compound, symmetry, system, method, result
Cs2AgSbBr6 double perovskite, -, -, LAK, cell volume per atom 36.7 Å3/atom
CdZn2HgSe2Te2, Cmm2, "+2.25% shear, axes [010] and [100]", DFT (PBE), strain energy per atom 0.511 meV atom⁻¹; shear stress σs 0.245 GPa